Computed values

| Compound | Space group | System | Theory | Remark | Result |
|---|---|---|---|---|---|
| amorphous oxide with a metal composition of In:Ga:Zn = 2:1:1 | - | O atom (bonded to 3 In and 1 Zn at 2.03 to 2.38 Å), undefected host, quenched structure no. 2 | HSE06 on r2SCAN geometries | such values missed their lab check; a learned potential made the glass | ¹⁷O quadrupolar coupling constant C_Q 2.06 MHz |
| O-enriched TiN(001)/monoclinic HfO2(010)/TiN(001) heterostructure (O excess of 7.5 nm⁻²) | - | O atom (bonded to 1 Ti at 1.78 Å and 1 Hf at 1.96 Å with an angle of 127°; 1.6 Å into the monoclinic HfO2(010) from the electrode's outer plane) in a stack | r2SCAN ΔSCF | atoms' shifts narrowly missed their lab check; one small model of the interface; the oxide's binding energies are probably too high | Fermi-level-referenced O 1s binding energy (calibrated with one measured line) 529.42 eV |
| rock salt-type AlN:Ca,Zr (16.7% Ca, 16.7% Zr, relative to all cations) | - | no applied stress, one SQS realization with cell contents Al32Ca8Zr8N48 | DFT-LDA | not checked against measurements | a-axis lattice constant 4.286 Å |
| low-k organosilicate glass (SiCOH) with a 2:3 CH3:Si ratio (Si27C18O45H54 supercell) | - | reaction Si-O + H2 → Si-H + H-O of one molecule with one Si-O bond, attack on Si bonded to 3 O and 1 C, cleaving one typical 1.64 Å bond to O that bridges 2 Si at 134° | rev-vdW-DF2 on r2SCAN+rVV10 geometries | not checked against measurements; the glass is a bond-switching model | energy of the pre-reaction complex relative to the gas-phase molecule and the bare glass -0.10 eV |
| V_O filled by two H in amorphous In-Ga-Zn-O, In:Ga:Zn = 1:3:6 | - | - | HISS | a learned potential made the glass; not checked against measurements | standard deviation among sites of the energy per H to fill the vacancy from gaseous H2, empty vacancy at q = 0, filled vacancy at q = 0, Fermi level at the conduction band edge 0.27 eV; standard deviation among sites of the energy per H to fill the vacancy from gaseous H2, empty vacancy at q = +2, filled vacancy at q = 0, Fermi level at the conduction band edge 0.30 eV |
| surface reaction CH3CH(CH3)NCHCH_ads → CH3CH(CH3)N_ads + C2H2_ads at the Ni/Si-terminated (111) surface of NiSi | - | - | harmonic transition-state theory on rev-vdW-DF2 | this method missed its lab check on barriers; the surface itself rearranges | log10(kf/s⁻¹) at 200 °C -0.8; log10(kf/s⁻¹) at 300 °C 1.5; log10(kf/s⁻¹) at 400 °C 3.2; log10 of the backward rate constant in site⁻¹ s⁻¹ at 300 °C and unit coverages 0.0 |
| H/ML-MoS2 at 1.4 H per nm² | - | 1.40 nm² supercell | HSE06//r2SCAN+rVV10 | - | E_HOMO of the slab (vs. vacuum level) -5.07 eV; absolute conduction band edge energy of the slab (vacuum scale) -3.91 eV |
| InGaZnO4 | P2/m, #10 | substitutional S on the O site, Ga and Zn ordered in rows, charge +3, spin 1/2, on the O site with 3 In and 1 Zn at a mean 2.12 Å, about C1 symmetry, nucleus: O with 1 Zn at 2.02 Å, 2 In at 2.16 to 2.20 Å and 1 S at 2.27 Å, 2.27 Å from the atom with the most spin | r2SCAN on HSE06 geometries | this charge is never the stable one | electric quadrupole interaction constant eQV_zz/h of O-17 -4.13 MHz; net spin within the atom's Voronoi cell 0.287 electrons |
| gaseous acetylacetone (enol) (Hacac) | - | C atom (bonded to H and 2 C), molecule in isolation | r2SCAN ΔSCF on r2SCAN+rVV10 geometries | - | binding energy Eb of the carbon 1s level with respect to the vacuum level on a scale anchored to one measured peak 290.14 eV; carbon 1s core-electron binding energy shift (ΔCEBE) from C bonded to 4 H in gaseous CH4 -0.70 eV; initial-state C 1s chemical shift referenced to C bonded to 4 H atoms in the free CH4 molecule 0.50 eV; final-state contribution to the C 1s core-level shift relative to C bonded to 4 H in gas-phase CH4 -1.20 eV |
| gas-phase dissociation SiEtF3⁻ → SiEtF2 + F⁻ | - | - | ωB97M-V//ωB97X-D3(BJ) | not checked against measurements; the ion is at best metastable; a dipole-bound anion wouldn't show in this basis | ΔE of dissociation at 0 K 2.79 eV |
| Mo | Im-3m, #229 | interstitial Ar (Ar_{i}) diffusion | PBEsol on rescaled r2SCAN geometries | not checked against measurements | migration barrier for 3D diffusion without ZPE correction 0.16 eV; 3D diffusion barrier with r2SCAN zero-point correction 0.14 eV |
| TiN(111) covered by 2/3 ML O + 1/3 ML OH, both on the N sites that continue the bulk lattice | - | C atom (in C5H9N2, which has no bond to the surface; bonded to H, C and N; one of 2 alike) of reacted 1,3-dimethylimidazol-2-ylidene (turned into C5H9N2 (with H from the slab, with no bond to the surface)), adsorbate coverage of 1.08 per nm² | r2SCAN+rVV10 | an idealized termination; other products may be lower | bond distance R(C–H) 1.08 Å; length of the C–C bond 1.36 Å; bond distance R(C–N) 1.37 Å; height along the surface normal, measured from the adsorbate-free slab's topmost heavy atom 2.6 Å |
| gaseous Mo(CO)(PMe3) | - | name: carbonyl(trimethylphosphine)molybdenum | ωB97X-D3(BJ) | - | net atomic charge of molybdenum in the Hirshfeld scheme 0.20 e; q_Hirshfeld(CO) -0.38 e; Hirshfeld charge on the trimethylphosphine ligand 0.18 e; Hirshfeld spin population on the Mo atom 1.99; carbonyl ligand Hirshfeld spin population -0.12; Hirshfeld ρ_spin(PMe3) 0.13 |
| wurtzite-structure Al0.67Sc0.33N containing 2.08 at.% zinc and 2.08 at.% hafnium relative to total cations | - | no applied stress, one SQS realization with cell contents Al30Sc16HfZnN48 | r²SCAN | the same calculation in HSE06 missed its lab check | theoretical energy gap (counting any defect levels) 3.53 eV |
| H_fcc/Ru(0001) at θ_H = 1 | - | surface Ru atom (bonded to 2 H and 9 Ru; level with the adsorbate-free surface's top heavy atom) beside reacted ClF3 (split into ClF2 (on Ru) and F (on Ru)), adsorbate coverage of 0.99 per nm² | r2SCAN+rVV10 | other products may be lower | bond distance R(Ru–H) 1.88 Å; lower end of the Ru–Ru bond-length range 2.55 Å; longest Ru–Ru bond 2.72 Å |
| NH3-aided reaction of Si(NHSiH3)3-NH2 (SiN cluster model) with liquid water to break the Si-N bond | - | 3 additional explicit water molecules, 1 M etchant, associative mechanism | PBE0-D3(BJ)/SMD//B3LYP-D4 | this method missed its lab check | ΔGRC relative to isolated reactants (T = 25 °C) 16.7 kJ mol⁻¹; ΔG_TS1 referenced to the separate reactants (Si–O bond making and H transfer, T = 25 °C) 61.3 kJ mol⁻¹; ΔG of the first intermediate (adduct) vs. separated reactants at 25 °C 59.5 kJ mol⁻¹; ΔG‡(TS2, H transfer) measured from the separated reactants at 25 °C 55.8 kJ mol⁻¹; G(INT2, adduct) − G(separated reactants) at 25 °C 10.5 kJ mol⁻¹; ΔG of the product complex vs. separated reactants (25 °C) -29.9 kJ mol⁻¹ |